Computed values

| compound | symmetry | functional | electron mass (along b) [m_e] | electron mass (at 8° from the normal to the bc plane) [m_e] |
|---|---|---|---|---|
| triclinic C₃H₅F₆FeN₄O₃P | P1̄ | r2SCAN+rVV10 | 6.0 | 14 |